WC predicts that Sn4AuSb (space group C2/c, #15) (remark: doubtful: it includes the strain energy of another functional's geometry) has a ΔEf of -0.02 eV atom⁻¹.
HSE gives Mg incorporated on the In sublattice (MgIn) in Bi2InAu3 (space group C2/m, #12) (substitution level 1/6) an energy of substitution of -0.35 eV.
r²SCAN gives Zn6IrCa2(0001) (space group P-3m1, #164) (slab thickness = 11.9 Å) (remark: doubtful) a D(E) averaged from about 0.2 eV below to about 0.2 eV above EF of 0.437 states/eV per atom.
HSE predicts that Zn7S5SeTe (space group R3m, #160) has a calculated maximum gap around the Fermi energy of 1.201 eV and a calculated E_LUMO − E_HOMO of 1.201 eV.